Simulation summary

CuPt-ordered In0.5Ga0.5Sb, neutral Ga(Sb) center (next to 1 Ga and 3 In), 28-atom host supercell by GGA-PBEsol (remark: doubtful) -> total magnetic moment per cell 0.115 Bohr magnetons, maximum local spin moment 0.026 Bohr magnetons
HfSiC2 (P3m1, no. 156), La(Hf) center (site 3 of 3), 1/12 substitution by GGA-PBEsol -> total magnetic moment per cell 1 Bohr magnetons, maximum local spin moment 0.308 Bohr magnetons
TaAlSr4O8 (C2/m, no. 12), N(O) center (next to 1 Ta), 12.5% N doping by GGA-PBE -> total magnetic moment per cell 1 Bohr magnetons
CdBr2, Ga(Cd) center in a sheet, 1/12 substitution by r2SCAN meta-GGA -> total magnetic moment per cell 1 Bohr magnetons, maximum local spin moment 0.359 Bohr magnetons
hexagonal La2O3 (P-3m1), P substituting for O (4-fold site), 16.7% P by PBE+D3(BJ) (remark: doubtful: the moment doesn't fit the electron count, so bands are partly filled on this k-mesh) -> total magnetic moment per cell 0.750 Bohr magnetons, maximum local spin moment 0.646 Bohr magnetons
InSc5N6 (Cmmm, no. 65), C(N) center (site 3 of 4), 1/12 substitution by GGA-PBE (remark: doubtful) -> total magnetic moment per cell 0.115 Bohr magnetons, maximum local spin moment 0.032 Bohr magnetons
Ge2SiN4 (Imma, no. 74), neutral V(Ge) center (4-fold site), 28-atom host supercell by PBE+D3 (remark: doubtful) -> total magnetic moment per cell 0.154 Bohr magnetons, maximum local spin moment 0.027 Bohr magnetons
KRbBrI (R3m, no. 160), Te(Br) center, 1/7 substitution by DFT-LDA -> total magnetic moment per cell 1 Bohr magnetons, maximum local spin moment 0.398 Bohr magnetons